1. O-covered Mo(110) (0.50 ML, threefold sites, 2×1), surface Mo atom (bonded to H, 2 O and 10 Mo; 1.1 Å below the adsorbate-free surface's top heavy atom) beside adsorbed atomic H, at a coverage of 0.89/nm²: r2SCAN ΔSCF on r2SCAN+rVV10 geometries Mo 3d5/2 core-level binding energy relative to E$_F$ (calibrated against one experimental peak) 228.32 eV, ΔBE(Mo 3d5/2) vs. the substrate peak 0.43 eV, initial-state contribution to the substrate-referenced molybdenum 3d5/2 binding-energy shift 0.53 eV, final-state relaxation term in BE(Mo 3d5/2) − BE(substrate Mo 3d5/2) -0.10 eV
2. amorphous Al2O3 between Mo(110) electrodes, Mo atom (bonded to 2 O at 2.11 to 2.19 Å and 7 Mo at 2.68 to 3.18 Å; in the electrode's outer plane) in a stack: PBEsol ΔSCF on r2SCAN geometries (remark: atoms' shifts narrowly missed their lab check; one small model of the interface; the stack has a lower, rebuilt form) Mo 3d5/2 core-level binding energy referenced to E$_F$ and calibrated against one experimental peak 228.29 eV, Mo 3d chemical shift from the mean binding energy in the electrode interior 0.16 eV, initial-state ΔBE(Mo 3d) vs. mean line in the electrode interior 0.31 eV, final-state (screening) contribution to the Mo 3d binding-energy shift, referenced to the electrode-interior average -0.15 eV
3. bare Ru(0001), Mo atom (bonded to 5 C, and to 4 Ru of the surface) of intact adsorbed Mo(C6H6)2, coverage 0.99 per nm²: r2SCAN ΔSCF on r2SCAN+rVV10 geometries (remark: its lab check passed, but had no case like this; partly dissociated, with a bond stretched by over 18%; its calibration, in a metal, may not carry over; at best metastable, as a reacted form is lower; less sure for a transition metal in a compound) Mo 3d5/2 core-level binding energy relative to E$_F$ (calibrated against one experimental peak) 227.80 eV
4. monoclinic HfO$_2$(010) film with Mo(110) top and bottom electrodes and 5.6 × 10¹⁴ cm⁻² of extra oxygen, mean line of the regular Mo atoms inside the electrode in a stack: LAK ΔSCF on r2SCAN geometries (remark: one small model of the interface) Mo 3d5/2 core-level binding energy referenced to E$_F$ and calibrated against one experimental peak 228.19 eV
5. fluorinated wurtzite ZnO(10-10), with 11.9 F per nm², Mo atom (in ClMoO2; bonded to 2 O and Cl, and to O and F of the surface) of reacted MoO2Cl2 (split into ClMoO2 (on F, O and Zn) and Cl (on Zn)), coverage 0.75 per nm²: HSE06 ΔSCF on r2SCAN+rVV10 geometries (remark: its lab check passed, but had no case like this; the surface is metastable, as it has a lower form; its calibration, in a metal, may not carry over; other products may be lower; less sure, as electrons probably drifted into a level that the hole pulls down; functionals disagree widely; less sure for a transition metal in a compound) Mo 3d5/2 XPS binding energy referred to the vacuum level of the surface before adsorption and calibrated to a single measured peak 240.26 eV
6. hydrogen-terminated 4H-SiC(0001) with a single Si–H bond on every outermost Si atom, Mo atom (in ClMoO2; bonded to 2 O and Cl, and to Si of the surface) of the adsorbed product of the step Si-H* + MoO2Cl2 → Si-MoO2Cl* + HCl, at a coverage of 1.02/nm²: r2SCAN ΔSCF on r2SCAN+rVV10 geometries (remark: its lab check passed, but had no case like this; its calibration, in a metal, may not carry over; the product may have lower forms; less sure, as electrons probably drifted into a level that the hole pulls down; less sure for a transition metal in a compound) Mo 3d5/2 XPS binding energy referred to the vacuum level of the surface before adsorption and calibrated to a single measured peak 236.60 eV
7. bare MgO(100), Mo atom (bonded to 2 O and 2 Cl, and to O of the surface) of intact adsorbed MoO2Cl2, coverage 0.71 per nm²: PBEsol ΔSCF on r2SCAN+rVV10 geometries (remark: its lab check passed, but had no case like this; its calibration, in a metal, may not carry over; a bond of the surface opens; less sure, as electrons probably drifted into a level that the hole pulls down; functionals disagree widely; less sure for a transition metal in a compound) Mo 3d5/2 XPS binding energy referred to the vacuum level of the surface before adsorption and calibrated to a single measured peak 236.29 eV
8. bare bixbyite Y2O3(111), Mo atom (in ClMoO2; bonded to 2 O and Cl, and to 2 O of the surface) of reacted MoO2Cl2 (split into ClMoO2 (on O and Y) and Cl (on Y)), coverage 0.52 per nm²: PBEsol ΔSCF on r2SCAN+rVV10 geometries (remark: its lab check passed, but had no case like this; its calibration, in a metal, may not carry over; other products may be lower; less sure, as electrons probably drifted into a level that the hole pulls down; functionals disagree widely; less sure for a transition metal in a compound) Mo 3d5/2 XPS binding energy referred to the vacuum level of the surface before adsorption and calibrated to a single measured peak 236.29 eV
9. clean AlN(10$\bar{1}$0) surface, Mo atom (in ClMoO2; bonded to 2 O and Cl, and to N of the surface) of the adsorbed product of the step MoO2Cl2 → MoO2Cl* + Cl*, at a coverage of 1.08/nm²: PBEsol ΔSCF on r2SCAN+rVV10 geometries (remark: its lab check passed, but had no case like this; its calibration, in a metal, may not carry over; the product may have lower forms; less sure, as electrons probably drifted into a level that the hole pulls down; functionals disagree widely; less sure for a transition metal in a compound) Mo 3d5/2 XPS binding energy referred to the vacuum level of the surface before adsorption and calibrated to a single measured peak 236.14 eV
10. clean (111) surface of platinum, Mo atom (in Cl2MoO; bonded to O and 2 Cl, and to 3 Pt of the surface) of the adsorbed product of the step MoO2Cl2 → MoOCl2* + O*, at a coverage of 0.94/nm²: RPBE ΔSCF on r2SCAN+rVV10 geometries (remark: its lab check passed, but had no case like this; the program warned about the relaxation's electronic state; its calibration, in a metal, may not carry over; the product may have lower forms; less sure for a transition metal in a compound) Mo 3d5/2 core-level binding energy relative to E$_F$ (calibrated against one experimental peak) 229.40 eV
11. Mo(110)/amorphous SiO$_2$/Mo(110) with an excess of 1.8 O atoms nm⁻², Mo atom (bonded to 1 O at 2.29 Å, 8 Mo at 2.52 to 3.15 Å and 1 Si at 2.60 Å; in the electrode's outer plane) in a stack: PBEsol ΔSCF on r2SCAN geometries (remark: atoms' shifts narrowly missed their lab check; one small model of the interface; the stack has a lower, rebuilt form) Mo 3d5/2 core-level binding energy referenced to E$_F$ and calibrated against one experimental peak 228.02 eV, Mo 3d chemical shift from the mean binding energy in the electrode interior -0.11 eV, initial-state ΔBE(Mo 3d) vs. mean line in the electrode interior -0.02 eV, final-state (screening) contribution to the Mo 3d binding-energy shift, referenced to the electrode-interior average -0.09 eV